* WC contact on N-terminated diamond(111): r2SCAN with HSE06 band edges (remark: this method failed its lab check) electron barrier 3.27 eV, hole barrier 2.03 eV
* WZr electrode on amorphous Al$_2$O$_3$: r²SCAN (remark: a learned potential made the glass) work function of the parted electrode 3.323 eV, unrelaxed work of separation 3.356 J/m²
* PtSi$_3$ electrode on amorphous Al$_2$O$_3$: r2SCAN with HSE06 band edges (remark: a learned potential made the glass; doubtful) hole barrier 4.245 eV
* Mo$_5$Si$_3$(100)/SrS(100) interface: r2SCAN+rVV10 shortest distance across 2.49 Å, interface dipole 1.93 eV
* Mo3Ca on amorphous HfO2: r2SCAN with HSE06 band edges (remark: a learned potential made the glass; doubtful) hole barrier 4.619 eV
* YCuS$_2$(100)/SrTa$_2$O$_6$(101) interface: r2SCAN+rVV10 work of separation 0.80 J/m², shortest distance across 2.29 Å, interface dipole 2.48 eV
* junction between InAs$_{0.3125}$P$_{0.6875}$ and In$_{0.9375}$Al$_{0.0625}$P on InP(001): HSE06 + SOC electron barrier from the first layer into the second 0.232 eV, hole barrier from the first layer into the second 0.231 eV, calculated first layer's gap 1.020 eV, calculated second layer's gap 1.483 eV
* amorphous Nb0.9Er0.1O1.75N0.44 on 4H-SiC: dielectric-dependent PBE0 (remark: a learned potential made the glass; 4f levels left out) calculated insulator gap 3.813 eV
* P212121 Ag2SiO3(001) on F-43m AlP(110): r2SCAN+rVV10 with HSE06 band edges valence offset (film less substrate) -0.12 eV, conduction offset (film less substrate) -0.36 eV
* ZnTe(110)/InGaSb$_2$(112) [zincblende (110)] junction: r2SCAN+rVV10 with dielectric-dependent hybrid r2SCAN band edges (remark: not checked against measurements) valence offset (film less substrate) -0.89 eV, conduction offset (film less substrate) 1.35 eV
* I41md NbP(101) on F-43m VFeSb(110): r2SCAN+rVV10 shortest distance across 2.17 Å, interface dipole 0.40 eV
* Cc Ga2Se3(010) on P-3m1 CaMg2Sb2(0001): r2SCAN+rVV10 work of separation 0.77 J/m², shortest distance across 2.56 Å, interface dipole 0.91 eV
* junction between InAs$_{0.25}$Sb$_{0.75}$ and In$_{0.9375}$Ga$_{0.0625}$As$_{0.5}$Sb$_{0.5}$ on InAs$_{0.5}$Sb$_{0.5}$(001): HSE06 + SOC (remark: a layer has next to no gap) electron barrier from the first layer into the second -0.157 eV, hole barrier from the first layer into the second 0.194 eV, calculated first layer's gap -0.006 eV, calculated second layer's gap 0.031 eV
* Ge(110)/ScAlN$_2$(110) [wurtzite (10-10)] interface: r2SCAN+rVV10 work of separation 1.44 J/m², shortest distance across 1.97 Å, interface dipole 1.95 eV
* I41md TaAs(101) on P-1 Fe3Al2Si3(001): r2SCAN+rVV10 with HSE06 band edges (remark: this method failed a lab check: a barrier's change between two metals on one substrate) electron barrier 0.84 eV, hole barrier 0.16 eV
* Sc$_2$O$_2$S(0001) covered by DyH$_2$(111): r2SCAN+rVV10 with HSE06 band edges (remark: this method failed a lab check: a barrier's change between two metals on one substrate; 4f levels left out) electron barrier 0.47 eV, hole barrier 2.78 eV